Relaxed structures from a DFT study of the C vacancy at the C core of the Frank partial of vacancy type in SiC (P63mc)

They can include metastable forms and reference structures, such as a clean host or a free molecule. Learned potentials proposed many of the starting structures, and made any amorphous part.

The defect in the dipole's cell (C359Si360), relaxed in r2SCAN:
719
Lattice="15.9459 -19.0004 0.0069 16.0182 19.0004 0.1043 0 0 12.3107" pbc="T T T"
C 15.936 -9.074 0.035
Si 14.178 -8.367 0.03
Si 19.471 -8.429 0.049
C 7.124 7.675 0.046
C 14.195 -6.489 0.058
C 19.48 -6.543 0.072
Si 15.98 -5.929 0.072
Si 21.235 -5.862 0.074
C 16.028 -4.059 0.107
C 21.252 -3.996 0.094
C 10.724 -3.74 0.059
Si 17.791 -3.437 0.11
Si 12.553 -3.331 0.1
C 17.87 -1.564 0.148
Si 21.355 -0.913 0.148
C 14.291 3.41 0.141
C 19.489 3.421 0.148
Si 10.754 3.782 0.107
Si 21.245 3.988 0.143
Si 16.029 4.056 0.139
C 10.703 5.632 0.088
C 21.274 5.849 0.106
C 16.01 5.93 0.113
Si 12.464 6.387 0.1
Si 17.769 6.571 0.111
C 12.472 8.263 0.084
C 17.769 8.465 0.091
Si 10.662 8.69 0.072
Si 15.993 9.08 0.088
C 12.72 -1.509 0.156
Si 16.127 -0.937 0.158
C 11.122 0.934 0.208
C 16.122 0.929 0.181
Si 14.386 1.548 0.186
Si 19.532 1.55 0.214
Si 11.003 -0.863 0.251
C 21.27 0.916 0.298
Si 9.332 1.166 0.344
Si 6.456 0.322 1.339
C 25.259 0.46 1.349
Si 4.49 -2.288 1.45
C 4.562 -0.34 1.401
Si 0.805 0.326 1.447
C 16.79 -16.752 1.483
C 18.622 -14.198 1.526
C 13.234 -14.039 1.508
Si 15.033 -13.489 1.52
Si 20.41 -13.512 1.546
C 15.043 -11.571 1.547
C 9.73 -11.102 1.525
Si 13.286 -10.825 1.542
C 7.945 -8.392 1.511
Si 11.515 -8.152 1.548
C 6.172 -5.667 1.493
Si 7.975 -5.206 1.49
C 8.02 -3.287 1.454
C 2.65 -2.891 1.465
Si 24.227 -1.103 1.54
Si 27.188 0.531 1.485
C 6.358 2.336 1.472
Si 2.672 2.88 1.484
C 20.404 -11.583 1.571
Si 18.609 -10.994 1.563
C 18.598 -9.094 1.582
C 13.267 -8.934 1.561
C 23.925 -8.74 1.595
Si 16.83 -8.456 1.581
Si 22.118 -8.301 1.594
C 16.843 -6.567 1.607
C 22.118 -6.433 1.609
C 11.518 -6.272 1.569
Si 18.609 -5.935 1.615
Si 13.336 -5.83 1.599
Si 23.866 -5.708 1.599
C 18.644 -4.062 1.643
C 13.39 -3.98 1.646
C 23.844 -3.888 1.598
Si 20.394 -3.403 1.641
Si 9.869 -3.028 1.604
Si 25.498 -2.974 1.593
C 29.115 -2.931 1.571
C 30.904 -0.304 1.551
C 27.367 2.52 1.568
Si 29.189 3.026 1.584
Si 8.046 3.365 1.567
Si 23.876 3.798 1.578
C 8.025 5.261 1.581
C 23.932 5.644 1.592
C 13.37 5.842 1.644
Si 25.753 6.001 1.607
Si 9.777 6.113 1.618
Si 15.123 6.536 1.647
Si 20.413 6.507 1.643
C 9.798 7.993 1.611
Si 7.982 8.382 1.593
C 15.123 8.423 1.628
C 20.417 8.39 1.625
Si 23.994 8.72 1.615
Si 13.33 8.944 1.622
Si 18.656 9.079 1.627
C 13.321 10.845 1.604
C 18.645 10.98 1.612
Si 11.512 11.302 1.597
Si 22.206 11.419 1.612
Si 16.862 11.637 1.606
C 11.499 13.218 1.588
C 16.85 13.561 1.589
Si 13.221 14.091 1.582
Si 18.651 14.182 1.588
Si 14.979 16.757 1.564
Si 15.175 -3.417 1.652
C 15.266 -1.554 1.699
C 20.487 -1.542 1.682
C 10.094 -1.278 1.747
Si 13.529 -0.924 1.72
Si 18.726 -0.937 1.691
C 13.561 0.921 1.74
C 18.689 0.928 1.745
Si 16.949 1.561 1.722
C 11.673 3.318 1.672
C 16.891 3.438 1.683
C 22.09 3.358 1.687
Si 13.402 3.988 1.674
Si 18.637 4.054 1.683
C 18.639 5.93 1.653
Si 11.821 1.496 1.756
Si 22.163 1.513 1.876
Si 9.029 0.888 2.642
Si 24.478 1.274 2.834
C 7.323 -0.317 2.904
C 14.044 -16.692 3.014
Si 15.877 -16.098 3.025
Si 8.846 -7.858 3.05
C 8.829 -5.962 3.036
Si 5.331 -4.932 3.025
C 5.385 -2.966 3
Si 7.245 -2.442 2.973
C 1.739 -0.322 2.98
C 28.064 -0.269 3.047
Si 3.595 0.309 2.958
C 3.599 2.241 3.017
Si 5.414 2.921 3.034
C 15.916 -14.173 3.055
Si 17.715 -13.555 3.068
Si 12.382 -13.3 3.051
C 17.719 -11.636 3.095
C 12.384 -11.387 3.077
Si 15.943 -10.97 3.091
Si 21.267 -10.881 3.118
Si 10.637 -10.573 3.068
C 15.936 -9.075 3.113
C 21.253 -8.993 3.128
C 10.6 -8.684 3.08
Si 14.178 -8.368 3.107
Si 19.474 -8.432 3.127
Si 24.8 -8.037 3.136
C 14.195 -6.49 3.134
C 19.481 -6.545 3.15
C 24.802 -6.166 3.137
Si 15.98 -5.929 3.149
Si 10.659 -5.59 3.115
Si 26.523 -5.265 3.133
Si 22.991 -3.315 3.136
C 26.495 -3.335 3.129
Si 28.162 -2.332 3.104
C 23.154 -1.418 3.111
Si 29.966 0.356 3.084
C 8.936 2.824 3.1
C 24.697 3.092 3.096
Si 26.543 3.323 3.117
C 5.389 4.878 3.08
C 26.601 5.245 3.142
Si 7.125 5.751 3.126
Si 23.073 6.327 3.142
C 7.128 7.66 3.132
C 10.664 10.566 3.137
C 21.305 10.844 3.149
C 15.976 10.982 3.146
Si 14.176 11.554 3.14
Si 19.544 11.591 3.147
C 14.151 13.497 3.124
C 19.541 13.518 3.131
Si 15.933 14.19 3.123
C 15.911 16.12 3.106
Si 17.739 16.753 3.101
Si 21.236 -5.863 3.152
C 16.027 -4.059 3.184
C 21.252 -3.997 3.171
C 10.701 -3.737 3.178
Si 17.79 -3.436 3.187
Si 12.534 -3.336 3.193
C 17.866 -1.563 3.225
Si 16.123 -0.935 3.234
Si 21.355 -0.913 3.226
C 14.285 3.407 3.218
C 19.489 3.421 3.226
Si 10.69 3.725 3.18
Si 21.246 3.988 3.221
Si 16.024 4.055 3.216
C 10.676 5.597 3.162
C 21.274 5.849 3.183
C 16.006 5.928 3.19
Si 12.448 6.37 3.175
Si 17.767 6.57 3.187
C 23.076 8.201 3.152
C 12.466 8.252 3.162
C 17.767 8.462 3.167
Si 10.66 8.685 3.151
Si 21.321 8.953 3.159
Si 15.991 9.078 3.164
C 12.657 -1.509 3.285
Si 10.919 -0.881 3.261
C 10.867 0.892 3.256
C 16.11 0.93 3.261
Si 14.368 1.547 3.264
Si 19.534 1.551 3.292
C 21.271 0.916 3.376
Si 6.322 0.284 4.404
C 25.26 0.46 4.426
C 7.984 -3.354 4.527
C 2.632 -2.902 4.54
Si 4.461 -2.309 4.529
C 4.494 -0.355 4.502
Si 0.796 0.325 4.522
C 16.787 -16.753 4.56
C 18.62 -14.199 4.603
C 13.234 -14.04 4.585
Si 15.033 -13.489 4.597
Si 20.409 -13.514 4.625
C 15.043 -11.572 4.625
C 20.402 -11.586 4.648
C 9.731 -11.103 4.603
Si 18.609 -10.995 4.64
Si 13.287 -10.826 4.62
C 13.268 -8.935 4.639
C 7.944 -8.394 4.589
Si 11.516 -8.157 4.627
C 11.522 -6.28 4.65
C 6.158 -5.688 4.571
Si 7.963 -5.252 4.556
C 29.113 -2.932 4.648
Si 24.227 -1.103 4.617
C 30.899 -0.306 4.627
Si 27.188 0.531 4.562
C 6.334 2.284 4.59
C 27.367 2.519 4.646
Si 2.668 2.879 4.561
Si 8.045 3.255 4.641
Si 14.976 16.755 4.641
C 18.599 -9.095 4.66
C 23.927 -8.745 4.673
Si 16.83 -8.457 4.658
Si 22.12 -8.304 4.671
C 16.844 -6.568 4.684
C 22.119 -6.435 4.687
Si 18.61 -5.936 4.692
Si 13.339 -5.836 4.676
Si 23.867 -5.708 4.677
C 18.645 -4.062 4.719
C 13.395 -3.987 4.721
C 23.845 -3.888 4.675
Si 15.176 -3.417 4.727
Si 20.395 -3.403 4.718
Si 9.799 -3.066 4.715
Si 25.498 -2.974 4.67
Si 29.189 3.025 4.661
C 11.642 3.309 4.733
Si 23.876 3.798 4.656
Si 13.385 3.978 4.742
C 8.036 5.193 4.666
C 23.932 5.644 4.669
C 13.36 5.834 4.72
C 18.638 5.93 4.73
Si 25.753 6 4.685
Si 9.773 6.09 4.696
Si 15.117 6.532 4.723
Si 20.413 6.506 4.72
C 9.798 7.979 4.689
Si 7.984 8.376 4.67
C 15.121 8.42 4.705
C 20.417 8.388 4.702
Si 23.994 8.718 4.693
Si 13.328 8.94 4.698
Si 18.654 9.075 4.702
C 13.32 10.842 4.68
C 18.642 10.974 4.685
Si 11.512 11.3 4.674
Si 22.199 11.405 4.688
Si 16.859 11.632 4.682
C 11.498 13.216 4.665
C 16.844 13.556 4.665
Si 13.22 14.089 4.659
Si 18.641 14.171 4.665
C 15.263 -1.55 4.771
C 20.487 -1.542 4.758
Si 13.529 -0.915 4.79
Si 18.726 -0.936 4.766
C 13.485 0.927 4.784
C 18.687 0.929 4.82
Si 11.706 1.489 4.787
Si 16.947 1.562 4.793
C 16.89 3.438 4.758
C 22.091 3.358 4.764
Si 18.637 4.054 4.759
C 9.802 -1.221 4.979
Si 22.165 1.514 4.953
C 8.664 -0.382 5.476
C 7.255 -0.681 5.808
Si 24.479 1.274 5.911
Si 7.131 -2.611 6.03
Si 3.552 0.306 6.04
C 14.043 -16.693 6.092
Si 15.875 -16.098 6.103
C 15.915 -14.174 6.132
Si 17.714 -13.555 6.145
Si 12.382 -13.3 6.129
Si 10.637 -10.575 6.146
Si 8.848 -7.861 6.129
C 8.834 -5.963 6.114
Si 5.295 -4.98 6.104
C 5.312 -3.051 6.079
C 1.715 -0.326 6.06
C 28.062 -0.27 6.125
C 3.582 2.239 6.099
Si 5.396 2.92 6.118
C 17.718 -11.636 6.173
C 12.384 -11.388 6.155
Si 15.943 -10.97 6.169
Si 21.267 -10.885 6.193
C 15.937 -9.075 6.19
C 21.255 -8.996 6.205
C 10.601 -8.686 6.159
Si 14.179 -8.369 6.184
Si 19.475 -8.434 6.204
Si 24.8 -8.038 6.212
C 14.197 -6.491 6.211
C 19.482 -6.546 6.227
C 24.802 -6.166 6.214
Si 15.982 -5.93 6.226
Si 21.236 -5.864 6.229
Si 10.664 -5.588 6.187
Si 26.523 -5.266 6.211
C 21.253 -3.997 6.248
C 10.712 -3.722 6.245
Si 22.991 -3.315 6.213
C 26.495 -3.335 6.207
Si 28.161 -2.333 6.182
C 23.154 -1.418 6.187
Si 29.964 0.355 6.162
C 8.97 2.863 6.236
C 24.697 3.091 6.174
Si 26.543 3.323 6.195
C 5.382 4.875 6.158
C 26.601 5.244 6.219
C 10.685 5.603 6.246
Si 7.124 5.736 6.194
Si 23.073 6.326 6.22
C 7.13 7.649 6.203
C 23.076 8.2 6.231
C 12.468 8.253 6.24
C 17.767 8.462 6.245
Si 10.66 8.681 6.227
Si 21.32 8.95 6.239
Si 15.99 9.076 6.241
C 10.664 10.564 6.213
C 21.302 10.84 6.23
C 15.975 10.98 6.223
Si 14.176 11.552 6.217
Si 19.533 11.576 6.225
C 14.149 13.494 6.201
C 19.516 13.49 6.21
Si 15.93 14.186 6.201
C 15.905 16.116 6.184
Si 17.728 16.748 6.181
C 16.029 -4.059 6.259
Si 17.792 -3.436 6.263
Si 12.548 -3.344 6.263
C 17.866 -1.562 6.299
C 12.674 -1.515 6.334
Si 16.123 -0.934 6.305
Si 21.357 -0.913 6.302
C 16.094 0.932 6.321
Si 14.345 1.548 6.317
C 14.277 3.408 6.286
C 19.49 3.421 6.302
Si 10.726 3.747 6.271
Si 21.246 3.988 6.298
Si 16.021 4.053 6.288
C 21.274 5.849 6.261
C 16.004 5.928 6.266
Si 12.455 6.374 6.255
Si 17.766 6.569 6.264
Si 10.974 -0.87 6.422
C 11.009 0.912 6.404
Si 19.535 1.551 6.366
C 21.273 0.917 6.452
Si 9.215 1.051 6.544
Si 6.313 0.22 7.443
C 4.483 -0.368 7.549
C 25.259 0.46 7.504
C 16.783 -16.753 7.64
C 6.163 -5.687 7.648
Si 7.973 -5.248 7.641
C 7.999 -3.346 7.597
C 2.623 -2.908 7.621
Si 4.448 -2.326 7.607
Si 0.788 0.324 7.604
Si 27.187 0.531 7.641
C 6.344 2.278 7.641
Si 2.662 2.881 7.641
C 18.617 -14.198 7.682
C 13.234 -14.04 7.663
Si 15.032 -13.489 7.675
Si 20.405 -13.512 7.701
C 15.043 -11.572 7.703
C 20.401 -11.584 7.725
C 9.73 -11.104 7.681
Si 18.608 -10.994 7.718
Si 13.286 -10.825 7.698
C 18.599 -9.095 7.737
C 13.267 -8.934 7.716
C 23.926 -8.744 7.748
Si 16.83 -8.456 7.735
C 7.945 -8.393 7.668
Si 22.119 -8.302 7.748
Si 11.515 -8.154 7.704
C 11.522 -6.272 7.725
Si 25.498 -2.974 7.748
C 29.112 -2.933 7.727
Si 24.227 -1.103 7.695
C 30.895 -0.307 7.707
C 27.366 2.519 7.724
Si 29.188 3.025 7.739
Si 23.876 3.798 7.734
C 23.931 5.644 7.747
Si 7.983 8.378 7.744
C 11.498 13.216 7.743
C 16.839 13.553 7.745
Si 13.219 14.089 7.737
Si 18.635 14.165 7.744
Si 14.974 16.754 7.721
C 16.845 -6.567 7.76
C 22.119 -6.434 7.765
Si 18.61 -5.935 7.768
Si 13.341 -5.836 7.753
Si 23.866 -5.708 7.754
C 18.646 -4.063 7.794
C 13.399 -3.985 7.796
C 23.844 -3.888 7.753
Si 15.182 -3.419 7.803
Si 20.396 -3.403 7.795
Si 9.823 -3.027 7.788
C 15.271 -1.554 7.843
C 20.489 -1.542 7.834
Si 18.729 -0.936 7.84
Si 8.032 3.309 7.763
C 11.673 3.322 7.821
C 16.89 3.438 7.83
C 22.09 3.358 7.842
Si 13.406 3.99 7.824
Si 18.637 4.054 7.834
C 8.028 5.218 7.751
C 13.369 5.842 7.799
C 18.638 5.93 7.807
Si 25.753 5.999 7.763
Si 9.777 6.1 7.778
Si 15.124 6.536 7.801
Si 20.413 6.506 7.798
C 9.797 7.984 7.767
C 15.123 8.423 7.784
C 20.417 8.388 7.781
Si 23.994 8.718 7.772
Si 13.33 8.942 7.776
Si 18.654 9.073 7.782
C 13.321 10.843 7.758
C 18.64 10.971 7.768
Si 11.512 11.301 7.751
Si 22.201 11.405 7.768
Si 16.857 11.63 7.761
Si 13.543 -0.917 7.871
C 13.552 0.925 7.879
C 18.686 0.928 7.889
Si 11.815 1.509 7.92
Si 16.946 1.562 7.86
C 9.961 -1.193 7.996
Si 22.163 1.513 8.031
C 8.779 -0.118 8.234
C 7.333 -0.583 8.774
Si 24.477 1.274 8.99
C 5.351 -3.008 9.15
Si 7.19 -2.532 9.091
C 1.723 -0.325 9.136
Si 3.566 0.306 9.115
C 14.042 -16.693 9.171
Si 15.874 -16.098 9.183
C 15.914 -14.173 9.211
Si 17.713 -13.554 9.224
Si 12.382 -13.3 9.207
C 12.384 -11.387 9.232
Si 15.943 -10.969 9.247
Si 10.637 -10.575 9.223
C 10.601 -8.685 9.235
Si 8.849 -7.856 9.209
C 8.836 -5.958 9.195
Si 5.315 -4.955 9.181
C 28.063 -0.27 9.204
Si 29.964 0.356 9.242
C 3.588 2.238 9.172
Si 5.404 2.913 9.192
C 5.383 4.877 9.23
C 17.718 -11.636 9.25
Si 21.263 -10.876 9.269
C 15.937 -9.075 9.267
C 21.251 -8.99 9.282
Si 14.179 -8.368 9.262
Si 19.472 -8.43 9.282
Si 24.8 -8.036 9.29
C 14.198 -6.491 9.288
C 19.48 -6.543 9.305
C 24.801 -6.165 9.292
Si 15.983 -5.93 9.303
Si 21.235 -5.862 9.306
Si 10.666 -5.578 9.266
Si 26.523 -5.265 9.289
C 16.033 -4.06 9.335
C 21.252 -3.996 9.326
C 10.714 -3.714 9.316
Si 17.795 -3.437 9.34
Si 12.553 -3.338 9.341
Si 22.99 -3.314 9.291
C 26.495 -3.335 9.285
Si 28.161 -2.332 9.261
C 23.153 -1.418 9.266
C 8.992 2.871 9.317
C 24.697 3.091 9.252
Si 26.543 3.323 9.273
C 26.601 5.244 9.297
C 10.69 5.612 9.325
Si 7.114 5.764 9.273
C 21.274 5.849 9.339
C 16.011 5.931 9.344
Si 23.073 6.327 9.298
Si 12.46 6.379 9.334
Si 17.77 6.571 9.343
C 7.125 7.667 9.277
C 23.076 8.201 9.309
C 12.469 8.258 9.318
C 17.769 8.463 9.324
Si 10.661 8.687 9.305
Si 21.321 8.952 9.317
Si 15.993 9.079 9.32
C 10.665 10.568 9.291
C 21.304 10.843 9.31
C 15.975 10.982 9.303
Si 14.176 11.554 9.295
Si 19.539 11.583 9.303
C 14.149 13.496 9.28
C 19.53 13.504 9.286
Si 15.93 14.188 9.281
C 15.906 16.117 9.264
Si 17.73 16.749 9.261
C 17.875 -1.565 9.374
C 12.699 -1.512 9.415
Si 16.136 -0.936 9.381
Si 21.354 -0.913 9.38
C 16.128 0.929 9.401
Si 14.396 1.552 9.404
Si 19.53 1.55 9.443
C 14.296 3.412 9.365
C 19.487 3.421 9.379
Si 10.74 3.755 9.354
Si 21.245 3.988 9.376
Si 16.032 4.057 9.367
Si 10.993 -0.866 9.493
C 11.049 0.925 9.493
C 21.268 0.916 9.529
Si 9.234 1.037 9.642
Si 6.368 0.258 10.53
C 4.514 -0.351 10.617
C 25.259 0.46 10.582
C 16.787 -16.752 10.717
C 13.234 -14.039 10.741
C 7.946 -8.389 10.746
C 6.17 -5.674 10.725
Si 7.976 -5.224 10.719
C 8.008 -3.315 10.673
C 2.639 -2.898 10.696
Si 4.472 -2.305 10.682
Si 0.801 0.325 10.684
Si 27.187 0.531 10.719
C 6.361 2.304 10.719
Si 2.667 2.88 10.718
C 18.619 -14.198 10.758
Si 15.033 -13.489 10.754
Si 20.406 -13.509 10.776
C 15.043 -11.571 10.781
C 20.401 -11.581 10.801
C 9.73 -11.102 10.759
Si 18.607 -10.992 10.795
Si 13.287 -10.825 10.776
C 18.598 -9.093 10.815
C 13.268 -8.935 10.794
C 23.925 -8.738 10.826
Si 16.829 -8.455 10.813
Si 22.117 -8.299 10.826
Si 11.516 -8.155 10.779
C 16.843 -6.566 10.84
C 22.117 -6.432 10.842
C 11.525 -6.28 10.796
Si 18.608 -5.934 10.847
Si 13.341 -5.835 10.83
Si 23.866 -5.707 10.832
C 23.844 -3.887 10.83
Si 25.498 -2.974 10.826
C 29.114 -2.931 10.805
Si 24.226 -1.102 10.773
C 30.902 -0.305 10.786
C 27.366 2.519 10.802
Si 29.188 3.025 10.818
Si 8.052 3.354 10.824
Si 23.875 3.798 10.811
C 8.022 5.253 10.817
C 23.931 5.644 10.825
Si 25.753 6.001 10.84
C 9.797 7.994 10.844
Si 7.981 8.386 10.822
Si 23.994 8.721 10.85
C 13.321 10.846 10.837
C 18.643 10.977 10.846
Si 11.512 11.303 10.829
Si 22.205 11.415 10.846
Si 16.86 11.635 10.839
C 11.498 13.218 10.821
C 16.846 13.558 10.822
Si 13.22 14.09 10.816
Si 18.645 14.175 10.821
Si 14.978 16.756 10.8
C 18.644 -4.062 10.875
C 13.404 -3.987 10.871
Si 15.186 -3.419 10.88
Si 20.394 -3.403 10.874
Si 9.829 -3.006 10.864
C 15.294 -1.556 10.917
C 20.487 -1.542 10.914
Si 13.571 -0.915 10.943
Si 18.727 -0.938 10.922
C 13.598 0.928 10.948
Si 16.952 1.56 10.949
C 11.697 3.336 10.895
C 16.891 3.438 10.913
C 22.089 3.358 10.919
Si 13.421 3.998 10.902
Si 18.637 4.054 10.915
C 13.378 5.849 10.877
C 18.639 5.931 10.886
Si 9.78 6.113 10.854
Si 15.129 6.54 10.879
Si 20.413 6.507 10.876
C 15.126 8.426 10.862
C 20.417 8.39 10.86
Si 13.332 8.946 10.854
Si 18.656 9.077 10.86
C 18.69 0.927 10.974
Si 11.872 1.522 10.985
C 9.963 -1.169 11.053
Si 22.162 1.513 11.108
C 8.795 -0.052 11.334
C 7.335 -0.531 11.912
Si 24.477 1.274 12.067
C 14.044 -16.692 12.248
C 5.366 -2.993 12.229
Si 7.209 -2.495 12.18
C 1.745 -0.32 12.216
Si 3.605 0.313 12.196
C 3.597 2.244 12.247
Si 15.877 -16.097 12.26
C 15.916 -14.173 12.288
Si 17.715 -13.554 12.301
Si 12.382 -13.299 12.284
C 17.719 -11.635 12.328
C 12.384 -11.386 12.31
Si 15.943 -10.969 12.324
Si 21.262 -10.874 12.348
Si 10.637 -10.571 12.301
C 10.6 -8.681 12.313
Si 8.846 -7.848 12.287
C 8.832 -5.947 12.274
Si 10.668 -5.585 12.332
Si 5.323 -4.94 12.258
Si 28.162 -2.331 12.338
C 23.153 -1.418 12.344
C 28.064 -0.269 12.281
Si 29.967 0.357 12.319
Si 5.408 2.93 12.262
C 9.026 2.968 12.348
C 24.696 3.091 12.329
C 5.384 4.888 12.304
Si 7.114 5.775 12.349
C 15.914 16.121 12.341
Si 17.744 16.755 12.339
C 21.25 -8.988 12.36
Si 24.799 -8.035 12.368
C 24.801 -6.165 12.37
Si 26.523 -5.264 12.367
Si 22.99 -3.314 12.369
C 26.495 -3.334 12.362
Si 26.543 3.323 12.35
C 26.601 5.245 12.375
Si 23.073 6.327 12.376
C 23.076 8.201 12.385
Si 21.322 8.956 12.394
C 10.665 10.57 12.369
C 21.307 10.848 12.386
C 15.977 10.985 12.381
Si 14.177 11.555 12.374
Si 19.542 11.59 12.381
C 14.152 13.498 12.358
C 19.537 13.512 12.364
Si 15.935 14.191 12.358
